Simulation summary

With DFT-r2SCAN, we obtain for Tb₂SiO₄Se (Pbcm) a bulk modulus of 121 GPa.
With r²SCAN+D4, we obtain for GeSe (Cmcm) an exfoliation energy of 15.3 meV Å⁻².
Calculations on the (001) surface of Ag4Zn3Al2 (P-1) with DFT-r2SCAN yield an energy of adsorption of H₂O (r²SCAN meta-GGA) of -0.37 eV, an energy of adsorption of NH₃ (r²SCAN meta-GGA) of -0.67 eV and a r2SCAN adsorption energy difference (H₂O minus NH₃) of 0.307 eV.
Calculations on MgZnS₂ (I4̄2d) with the study of doping limits (r²SCAN, against HSE06's band edges) yield a p-type Fermi level limit above Ev of 0.15 eV and an n-type Fermi-level pinning position below the conduction band edge of 0.16 eV.